ZnInIO6 (P-31c) by r2SCAN+rVV10 => density 6.47 g/cm³, cohesive energy 3.65 eV/atom
CFI polymorph of SiO2 under 1 bar at 380 K by PBE-D3(BJ) => energy above the quartz form 9.08 kJ/mol per T